{"compound": "CrTi2Ge2 (chromium titanium germanide)", "space_group": "P4/mbm, tetragonal", "system": "Zr replacing Ti, 1/12 substitution", "method": "PBEsol", "DOS within ~0.4 eV of EF [states/eV per atom]": 0.617}